First-principles data

Crystal	Symmetry	Theory	Density [g/cm³]	Energy above competing phases [meV/atom]	Cohesive energy [eV/atom]	States at Fermi level [per eV per atom]
tetragonal HfZn2Al	P4/mmm, tetragonal	r2SCAN meta-GGA	8.66	-10	3.58	0.27